Simulation summary

chalcopyrite CuAlS2 (I-42d) (-1% biaxial strain in the (110) plane) was studied in PBEsol, where its median energy of optical transitions equals 5.937 eV, its elastic strain energy equals 1.870 meV/atom and its direction-averaged in-plane stress σip (positive for tension) equals -1.584 GPa.
thortveitite-type scandium digermanate (at 9 GPa) was studied in PBEsol, where its median energy of optical transitions equals 8.899 eV.
Within r²SCAN+rVV10, Ru2As3Bi (Pm) is found to have a median energy of optical transitions of 2.928 eV.
YLuN2 (yttrium lutetium nitride) (No. 164) (at 8 GPa) was studied in r2SCAN, where its median energy of optical transitions equals 3.657 eV.
Within r2SCAN, germanium(II) sulfide (No. 129) is found to have a median energy of optical transitions of 2.389 eV.
Within r2SCAN, Sr3MoO6 (C2/m) is found to have a median energy of optical transitions of 7.654 eV.
Within PBEsol, B-type yttrium sesquioxide is found to have a median energy of optical transitions of 8.672 eV.
Within rev-vdW-DF2, Pt2Hf2S3Se5 (No. 6) is found to have a median energy of optical transitions of 2.421 eV.
As2SSe2 (No. 12) was studied in LDA, where its median energy of optical transitions equals 2.639 eV.
LuYC3N6 (No. 8) (on the lattice of YScC3N6) was studied in r2SCAN, where its median energy of optical transitions equals 7.404 eV.
Within LDA, bismuth(III) chloride (No. 59) is found to have a median energy of optical transitions of 5.288 eV.
Zr2N2Te (No. 71) (+3% biaxial strain in the (001) plane, other dimensions held) was studied in PBEsol, where its median energy of optical transitions equals 3.399 eV, its elastic strain energy equals 30.21 meV/atom and its direction-averaged in-plane stress σip (positive for tension) equals 8.042 GPa.